Q: What does HSE give for Ga on Al's site next to N on O's site in α-Al2O3 (R-3c) (remark: Ga_Al–N_O(+4) may not be converged)?
A: The total magnetic moment in charge state +4 is 1 μ_B.

Task: estimate the HSE result for an As dopant on a Si site neighboring a vanadium dopant on a Si site in 4H-carborundum.
Answer: total magnetic moment in charge state +2 0 μ_B, total magnetic moment in charge state +1 1 μ_B and total magnetic moment in charge state 0 2 μ_B

Q: What does HSE give for the Ag_Zn-F_O complex in wurtzite zinc(II) oxide?
A: The total magnetic moment in charge state +1 is 1 μ_B and the total magnetic moment in charge state 0 is 0 μ_B.

Q: What does HSE give for the Hf_Si-O_i complex in α-quartz silicon dioxide (P3221)?
A: The total magnetic moment in charge state +2 is 2 μ_B, the total magnetic moment in charge state 0 is 0 μ_B, the total magnetic moment in charge state -1 is 1 μ_B and the total magnetic moment in charge state -2 is 0 μ_B.

Task: estimate the HSE result for La on Zr's site next to Mg on Hf's site in HfZrO4 (Pc) (an ordered alloy) (remark: the host may rearrange around La_Zr–Mg_Hf(0)).
Answer: total magnetic moment in charge state 0 1 μ_B

Task: estimate the HSE result for the Ca_Ga-V_Ga complex in monoclinic gallia (remark: Ca_Ga–v_Ga(-4) may not be converged; Ca_Ga–v_Ga can rearrange into a lower defect).
Answer: total magnetic moment in charge state -4 0 μ_B

Q: What does HSE give for the B_Ga-Ga_As complex in zinc blende gallium(III) arsenide (F-43m) (remark: B_Ga–Ga_As can rearrange into a lower defect; another spin is within 0.1 eV)?
A: The total magnetic moment in charge state 0 is 0 μ_B.

Task: estimate the HSE result for Y on Zr's site next to interstitial F in monoclinic ZrO2 (P21/c) (remark: Y_Zr–F_i can rearrange into a lower defect).
Answer: total magnetic moment in charge state -2 0 μ_B

Q: What does HSE give for the Ge_In-H_i complex in bixbyite indium sesquioxide?
A: The total magnetic moment in charge state +2 is 0 μ_B.

Task: estimate the HSE result for the point defect Al_Ga in indium gallium zinc oxide (InGaZnO4) (P2/m) (alloy with ordered site occupancy).
Answer: total magnetic moment in charge state 0 0 μ_B

Task: estimate the HSE result for B on Si's site next to a vacancy of Si in zinc-blende SiGe (F-43m) (an ordered alloy) (remark: B_Si–v_Si(-3) can rearrange into a lower defect; B_Si–v_Si can rearrange into a lower defect; another spin is within 0.1 eV).
Answer: total magnetic moment in charge state -3 0 μ_B

Q: What does HSE give for the Zn_Si-V_Si complex in diamond cubic elemental silicon (Fd-3m)?
A: The total magnetic moment in charge state 0 is 0 μ_B and the total magnetic moment in charge state -1 is 1 μ_B.